Simulation summary

r²SCAN run on Ba4SrGa5Sn [P-6m2], (10-10) surface, ending in half a plane of Ba over Ga finished: work function = 2.10 eV